r2SCAN+rVV10 predicts that HgSnS (P2_1/m) has a N(EF) with SOC of 0.05 per eV per atom. r²SCAN predicts that TaNiAs (Pnma) has a N(EF) with SOC of 0.10 per eV per atom.